First-principles data

hybrid DFT (HSE06) run on VHfNbC3 (P3m1), neutral vacancy on the Hf sublattice (v_Hf), 24-atom host supercell, chemical potentials taken from the elemental phases (remark: doubtful: it includes the strain energy of another functional's geometry) finished: formation energy = 7.14 eV